DFT results

tetragonal HgMgSi2P4 (space group I-4) was studied in r2SCAN meta-GGA, where its energy separation ΔE to the next valence band equals 0.08 eV.
Within r2SCAN meta-GGA, double perovskite strontium yttrium tantalate is found to have an energy separation ΔE to the next valence band of 0.00 eV.
Within r2SCAN meta-GGA, monoclinic lanthanum pentaphosphide (space group P2_1/m) is found to have an energy separation ΔE to the next valence band of 0.31 eV.
YAuS2 (space group R-3m) was studied in r2SCAN+rVV10, where its energy separation ΔE to the next valence band equals 0.00 eV.
Within r2SCAN+rVV10, RbPrSiTe4 (space group P21/m) is found to have an energy separation ΔE to the next valence band of 0.30 eV.
Rb2LaNpO6 (space group Fm-3m) was studied in r2SCAN meta-GGA, where its energy separation ΔE to the next valence band equals 0.00 eV.
orthorhombic rubidium potassium platinum phosphide RbKPtP2 (space group Cmcm) was studied in r2SCAN+rVV10, where its energy separation ΔE to the next valence band equals 1.03 eV.
Within r2SCAN meta-GGA, Ca3V2O8 (space group C2/m) is found to have an energy separation ΔE to the next valence band of 0.06 eV.